At the r2SCAN+D3(BJ)+SOC level, a sheet of Ta2Te3 in P21/m (2 layers) shows a mean density of states in a window of roughly ±0.2 eV centred on EF of 0.303 states/eV per atom.
According to DFT (PBEsol), the (110) surface of Gd2Ge2O7 in C2/m (11.1 Å film) has a total magnetic moment per atom of 1.3 Bohr magnetons per atom.